First-principles data

Q: What does r²SCAN give for N6ScTi4 in C2/m, #12?
A: The bulk modulus B_0 is 229 GPa.

Q: What does r²SCAN give for O8Se2Sn in P-3, #147?
A: The bulk modulus B_0 is 27 GPa.

Task: estimate the r2SCAN+rVV10 result for BaCuO5Pr2 in P4/mbm, #127.
Answer: bulk modulus B_0 135 GPa

Q: What does r²SCAN give for NbO4Ta in Cmmm, #65?
A: The bulk modulus B_0 is 261 GPa.

Q: What does r²SCAN give for C7Ga8Hf in R-3m, #166?
A: The bulk modulus B_0 is 158 GPa.

Task: estimate the r²SCAN result for C4Hf2Ti3 in C2/m, #12.
Answer: bulk modulus B_0 203 GPa

Task: estimate the r²SCAN result for Ba2LaPd9 in R-3m, #166.
Answer: bulk modulus B_0 103 GPa

Q: What does r2SCAN+rVV10 give for Cd4ZnS5 in R3m?
A: The bulk modulus B_0 is 65 GPa.

Q: What does r2SCAN+U+rVV10 give for 1T-CrTe2 in P-3m1, #164?
A: The bulk modulus B_0 is 39 GPa.

Q: What does r²SCAN give for Mn2Te3O8 in C2/c?
A: The bulk modulus B_0 is 45 GPa.

Task: estimate the r2SCAN+rVV10 result for Ga8In7RuSb16 in I-42m, #121.
Answer: bulk modulus B_0 51 GPa

Q: What does r2SCAN+D4 give for Bi4Te5S in Cm?
A: The bulk modulus B_0 is 26 GPa.

Task: estimate the r²SCAN result for Ti6GaC4 in Pmmn.
Answer: bulk modulus B_0 178 GPa

Task: estimate the r²SCAN result for Al9Ca2Ir3 in Cmcm, #63.
Answer: bulk modulus B_0 120 GPa

Task: estimate the r2SCAN+U result for MgTi(PO4)2 in Pmc21.
Answer: bulk modulus B_0 61 GPa

Q: What does r²SCAN give for CaSi2Y in Pmma, #51?
A: The bulk modulus B_0 is 74 GPa.

Task: estimate the r²SCAN result for PrPdAu in C2/m.
Answer: bulk modulus B_0 96 GPa

Q: What does r²SCAN give for Ga2TiZn in P4/mmm, #123?
A: The bulk modulus B_0 is 117 GPa.

Q: What does r²SCAN give for AlCo4Fe in P3m1, #156?
A: The bulk modulus B_0 is 187 GPa.

Task: estimate the r²SCAN result for V3GaN in Cmcm (no spin).
Answer: bulk modulus B_0 203 GPa

Task: estimate the r²SCAN result for Cu3La3Pd in Cmcm, #63.
Answer: bulk modulus B_0 67 GPa

Q: What does r²SCAN give for O4SiTh in I41/amd, #141?
A: The bulk modulus B_0 is 177 GPa.

Task: estimate the r²SCAN result for BeO in P42/mnm, #136.
Answer: bulk modulus B_0 213 GPa
Experimentally, BeO (P63mc) has a bulk modulus of 220.1 GPa (adiabatic).

Q: What does r2SCAN+rVV10 give for FeLi2O8W2 in P-1, #2?
A: The bulk modulus B_0 is 119 GPa.

Q: What does r²SCAN give for MnO3Si in C2/c, #15?
A: The bulk modulus B_0 is 94 GPa.
Experiment gives it a bulk modulus of 88 GPa (clinopyroxene HP-C2/c, high-pressure phase).

Task: estimate the r²SCAN result for Ge53Re in F-43m, #216.
Answer: bulk modulus B_0 72 GPa

Task: estimate the GGA-PBEsol result for MoN2Y in Pnma, #62.
Answer: bulk modulus B_0 239 GPa

Q: What does r2SCAN+rVV10 give for As7Bi8ReS24 in P1, #1?
A: The bulk modulus B_0 is 27 GPa.

Q: What does r²SCAN give for B4Ta2V in Immm, #71?
A: The bulk modulus B_0 is 295 GPa.

Q: What does r2SCAN+D4 give for GeNbTe6 in Pm, #6?
A: The bulk modulus B_0 is 28 GPa.

Task: estimate the r2SCAN+rVV10 result for CdS5Zn4 in I-4, #82.
Answer: bulk modulus B_0 77 GPa

Task: estimate the GGA-PBEsol result for Ba2O5Se in P21/c, #14.
Answer: bulk modulus B_0 45 GPa